Crystal & Space group & Case & Theory & Remark & Result \\
\hline
calcium iron oxide (Ca₂FeO₃) & P3̄m1, trigonal & - & N12 & - & cell volume per atom 12 Å3/atom \\
YNbP2 & R-3m & - & DFT (LDA) & - & cell volume per atom 18 Å3/atom \\
Ti4AgAl3 & I4/mmm & - & DFT (LDA) & - & formation enthalpy -0.3 eV atom⁻¹ \\
Hg₃PtSn₈ intermetallic & Pm3̄m, cubic & - & DFT-HSE06 & - & softest optical mode frequency at q = 0 (negative if unstable) 31.70 cm⁻¹ \\
V4I5Br3 & Cm & - & HSE06+D3(BJ) & not the ground state; doubtful: it includes the strain energy of another functional's geometry & ΔH_mix relative to VI₂ (P3̄m1) and VBr₂ (P3̄m1) 14.46 meV per atom \\
tantalum molybdenum nitride (Ta₅MoN₆) & P6̄2m, hexagonal & - & PET-OMat-S (machine-learned potential) & - & formation enthalpy -1.1 eV atom⁻¹ \\
AgAu₅Cd₂ intermetallic & I4/mmm, tetragonal & - & PET-MAD-S 1.6 (machine-learned potential) & - & formation enthalpy -0.1 eV atom⁻¹ \\
HfNiCuIn & F-43m & -3% biaxial strain in the (001) plane & DFT-r2SCAN & - & cell volume per atom 15 Å3/atom \\
yttrium bromide & C2/m, monoclinic & - & HSE06+D3 & - & computed E_g 5.1 eV \\
niobium molybdenum silicide (NbMoSi₄) & C2/m, monoclinic & at 3 GPa & r2SCAN+D3(BJ) & - & cell volume per atom 14 Å3/atom \\
W₃Hg intermetallic & Pm3̄n, cubic & - & HISS & - & computed E_g 0.0 eV \\
GeSi₃V₃W & Pm, monoclinic & - & DFT-r2SCAN & - & formation enthalpy -0.2 eV atom⁻¹ \\
potassium sodium gold carbide (KNa₂Au₃C₆) & C2/m, monoclinic & - & DFT-r2SCAN & - & cell volume per atom 20 Å3/atom \\
cesium sodium magnesium selenide (CsNaMgSe₂) & I4̄m2, tetragonal & - & DFT-PBEsol & - & bulk modulus K 21 GPa \\
Ba2PdCu & R3m & - & TASK & doubtful & ⟨v_F⟩ 4.260 10⁵ m/s \\
lanthanum iron fluoride (LaFeF₆) & Fm3̄m, cubic & -1.6% biaxial strain in the (110) plane & DFT-HSE06 & - & magnetic moment per atom 0.6 μ_B/atom \\
potassium platinum oxide (K₂PtO₂) & Cmc2₁, orthorhombic & - & DFT-r2SCAN & - & softest optical mode frequency at q = 0 (negative if unstable) 18.23 cm⁻¹; mean clamped-ion dielectric constant 3.930; zero-frequency electronic refractive index (directional average) 1.982 \\
magnesium yttrium sulfide (MgY₂S₃) & P3̄m1, trigonal & - & DFT-PBEsol & - & basal-plane resistivity scaling figure of merit (ρ_0λ) 16.93 10⁻¹⁶ Ω m²; polycrystalline Poisson's ratio ν (Hill average) 0.271; polycrystalline longitudinal elastic wave velocity v_l 6.047 km/s; polycrystalline shear wave velocity 3.388 km/s; elastic Debye temperature θ_D 416.9 K \\
MoRhCu₂ intermetallic & P4/mmm, tetragonal & on the lattice of TiRhCu2 & DFT-HSE06 & - & density of states within about 0.2 eV of the Fermi energy 0.841 states/eV per atom; ⟨v_F⟩ 3.754 10⁵ m/s \\
SbSc₃Se₂Te₄ & R3m, rhombohedral & - & rVV10 & - & m_h* (harmonic average over directions) 0.539 mₑ \\
TaFe₄Pd intermetallic & F4̄3m, cubic & - & DFT-PBEsol & - & formation enthalpy -0.2 eV atom⁻¹ \\
tungsten ruthenium nitride (W₂RuN) & P6̄m2, hexagonal & - & DFT-HSE06 & - & formation enthalpy 0.0 eV atom⁻¹ \\
indium gallium aluminum nitride (InGaAl₂N₄) & R3̄m, rhombohedral & - & DFT-PBEsol & - & cell volume per atom 10 Å3/atom \\
AlAs₂B & R3m, rhombohedral & -1% biaxial strain in the (0001) plane & TPSS & - & cell volume per atom 18 Å3/atom \\